Calculated properties

Within r2SCAN shifted to the HSE06 gap + SOC, CdTl4I6 (space group P4/mnc) is found to have a long-wavelength refractive index of 2.56, an electronic dielectric constant of 6.54, an index of refraction n for 589 nm light of 2.83, a long-wavelength birefringence of 0.022, a birefringence at a wavelength of 589 nm of 0.031 and a direct absorption edge (α = 1 μm⁻¹) of 2.77 eV. Within r2SCAN+rVV10 shifted to the HSE06 gap, Ba2TmPaS6 (space group P21/c) is found to have a long-wavelength refractive index of 2.38, an electronic dielectric constant of 5.64, an index of refraction n for 589 nm light of 2.53, a long-wavelength birefringence of 0.009, a birefringence at a wavelength of 589 nm of 0.012 and an Abbe number (νd) of 11. Within r2SCAN+rVV10 shifted to the HSE06 gap, C11H15N3O5 (space group P-1) is found to have a long-wavelength refractive index of 1.67, an electronic dielectric constant of 2.80, an index of refraction n for 589 nm light of 1.70, a long-wavelength birefringence of 0.226, a birefringence at a wavelength of 589 nm of 0.250 and an Abbe number (νd) of 33. Within r2SCAN+rVV10 shifted to the HSE06 gap, SnLiNaSe2 (space group C2/m) is found to have a long-wavelength refractive index of 2.52, an electronic dielectric constant of 6.37, an index of refraction n for 589 nm light of 2.87, a long-wavelength birefringence of 0.170, a birefringence at a wavelength of 589 nm of 0.252 and a direct absorption edge (α = 1 μm⁻¹) of 1.93 eV. SnAg2TeO6 (space group C2/m) was studied in r2SCAN shifted to the HSE06 gap, where its long-wavelength refractive index equals 2.28, its electronic dielectric constant equals 5.18, its index of refraction n for 589 nm light equals 2.58, its long-wavelength birefringence equals 0.121, its birefringence at a wavelength of 589 nm equals 0.274 and its direct absorption edge (α = 1 μm⁻¹) equals 1.80 eV. WCa2BaN4 (space group Pmn21) was studied in r2SCAN shifted to the HSE06 gap, where its long-wavelength refractive index equals 2.25, its electronic dielectric constant equals 5.04, its index of refraction n for 589 nm light equals 2.35, its long-wavelength birefringence equals 0.017, its birefringence at a wavelength of 589 nm equals 0.023 and its Abbe number (νd) equals 17. Cs3Li2CeBr8 (space group P-3m1) was studied in r2SCAN+U shifted to the HSE06 gap, where its long-wavelength refractive index equals 1.62, its electronic dielectric constant equals 2.62, its index of refraction n for 589 nm light equals 1.64, its long-wavelength birefringence equals 0.018, its birefringence at a wavelength of 589 nm equals 0.019 and its Abbe number (νd) equals 44. InSrF5 (space group C2/c) was studied in r2SCAN shifted to the HSE06 gap, where its long-wavelength refractive index equals 1.54, its electronic dielectric constant equals 2.37, its index of refraction n for 589 nm light equals 1.55, its long-wavelength birefringence equals 0.021, its birefringence at a wavelength of 589 nm equals 0.022 and its Abbe number (νd) equals 87. PrInO3 (space group Pnma) was studied in r2SCAN shifted to the HSE06 gap, where its long-wavelength refractive index equals 2.04, its electronic dielectric constant equals 4.15, its index of refraction n for 589 nm light equals 2.08, its long-wavelength birefringence equals 0.046, its birefringence at a wavelength of 589 nm equals 0.049 and its Abbe number (νd) equals 35. InScAg2O4 (space group P-3m1) was studied in r2SCAN shifted to the HSE06 gap, where its long-wavelength refractive index equals 2.17, its electronic dielectric constant equals 4.72, its index of refraction n for 589 nm light equals 2.26, its long-wavelength birefringence equals 0.082, its birefringence at a wavelength of 589 nm equals 0.106 and its direct absorption edge (α = 1 μm⁻¹) equals 3.93 eV. MnCu2GeSe4 (space group I-42m) was studied in r2SCAN shifted to the HSE06 gap, where its long-wavelength refractive index equals 3.00, its electronic dielectric constant equals 9.03, its index of refraction n for 589 nm light equals 3.40, its long-wavelength birefringence equals 0.148, its birefringence at a wavelength of 589 nm equals 0.464 and its direct absorption edge (α = 1 μm⁻¹) equals 1.19 eV. CaAgAsO4 (space group Cmcm) was studied in r2SCAN shifted to the HSE06 gap, where its long-wavelength refractive index equals 1.82, its electronic dielectric constant equals 3.32, its index of refraction n for 589 nm light equals 1.85, its long-wavelength birefringence equals 0.044, its birefringence at a wavelength of 589 nm equals 0.046 and its Abbe number (νd) equals 39. Within r2SCAN shifted to the HSE06 gap, Na2Mg3(SO4)3(OH)2·4H2O (space group Cmc21) is found to have a long-wavelength refractive index of 1.51, an electronic dielectric constant of 2.28, an index of refraction n for 589 nm light of 1.52, a long-wavelength birefringence of 0.011, a birefringence at a wavelength of 589 nm of 0.011 and an Abbe number (νd) of 87. manganese disulfide (space group R-3m) was studied in r2SCAN+rVV10 shifted to the HSE06 gap, where its long-wavelength refractive index equals 3.48, its electronic dielectric constant equals 12.1, its index of refraction n for 589 nm light equals 4.67, its long-wavelength birefringence equals 0.695, its birefringence at a wavelength of 589 nm equals 1.021 and its direct absorption edge (α = 1 μm⁻¹) equals 1.66 eV. In the lab, MnS2 (hauerite, Pa-3) shows a refractive index of 2.69 (at 671 nm). In the lab, MnS2 (hauerite, pyrite type, Pa-3) shows an electronic permittivity of 6.139 (infrared spectrum). ReCa2Na2O6 (space group C2/m) was studied in r2SCAN shifted to the HSE06 gap, where its long-wavelength refractive index equals 1.96, its electronic dielectric constant equals 3.85, its index of refraction n for 589 nm light equals 1.84, its long-wavelength birefringence equals 0.203, its birefringence at a wavelength of 589 nm equals 0.363 and its direct absorption edge (α = 1 μm⁻¹) equals 1.73 eV. GaCoIO6 (space group P-31c) was studied in r2SCAN shifted to the HSE06 gap, where its long-wavelength refractive index equals 1.99, its electronic dielectric constant equals 3.94, its index of refraction n for 589 nm light equals 2.03, its long-wavelength birefringence equals 0.048, its birefringence at a wavelength of 589 nm equals 0.046 and its Abbe number (νd) equals 29. NaPbB5O9 (space group P21/c) was studied in r2SCAN shifted to the HSE06 gap, where its long-wavelength refractive index equals 1.70, its electronic dielectric constant equals 2.88, its index of refraction n for 589 nm light equals 1.72, its long-wavelength birefringence equals 0.042, its birefringence at a wavelength of 589 nm equals 0.043 and its Abbe number (νd) equals 49. Rb3GePSe7 (space group P-1) was studied in r2SCAN+rVV10 shifted to the HSE06 gap, where its long-wavelength refractive index equals 2.25, its electronic dielectric constant equals 5.08, its index of refraction n for 589 nm light equals 2.44, its long-wavelength birefringence equals 0.233, its birefringence at a wavelength of 589 nm equals 0.321 and its direct absorption edge (α = 1 μm⁻¹) equals 2.61 eV. La5NaS8 (space group I-4) was studied in r2SCAN shifted to the HSE06 gap, where its long-wavelength refractive index equals 2.56, its electronic dielectric constant equals 6.57, its index of refraction n for 589 nm light equals 2.74, its long-wavelength birefringence equals 0.025, its birefringence at a wavelength of 589 nm equals 0.026 and its Abbe number (νd) equals 11. Within r2SCAN+U shifted to the HSE06 gap, olivine NiLiAsO4 is found to have a long-wavelength refractive index of 1.82, an electronic dielectric constant of 3.31, an index of refraction n for 589 nm light of 1.85, a long-wavelength birefringence of 0.062, a birefringence at a wavelength of 589 nm of 0.064 and an Abbe number (νd) of 43. Within r2SCAN+rVV10 shifted to the HSE06 gap, C6H13Cl2NO (space group P-1) is found to have a long-wavelength refractive index of 1.61, an electronic dielectric constant of 2.61, an index of refraction n for 589 nm light of 1.63, a long-wavelength birefringence of 0.059, a birefringence at a wavelength of 589 nm of 0.062 and an Abbe number (νd) of 63. Within r2SCAN+U shifted to the HSE06 gap, Mn3Cr(PO4)6 (space group R3) is found to have a long-wavelength refractive index of 2.71, an electronic dielectric constant of 7.34, an index of refraction n for 589 nm light of 1.41, a long-wavelength birefringence of 0.107, a birefringence at a wavelength of 589 nm of 0.088 and a direct absorption edge (α = 1 μm⁻¹) of 1.05 eV. Within r2SCAN shifted to the HSE06 gap, Ba2Lu(BO3)2Cl (space group P21/m) is found to have a long-wavelength refractive index of 1.76, an electronic dielectric constant of 3.09, an index of refraction n for 589 nm light of 1.78, a long-wavelength birefringence of 0.064, a birefringence at a wavelength of 589 nm of 0.067 and an Abbe number (νd) of 56. Within r2SCAN shifted to the HSE06 gap, BaBi6O20As4 (space group P-1) is found to have a long-wavelength refractive index of 2.06, an electronic dielectric constant of 4.25, an index of refraction n for 589 nm light of 2.12, a long-wavelength birefringence of 0.042, a birefringence at a wavelength of 589 nm of 0.047 and an Abbe number (νd) of 28.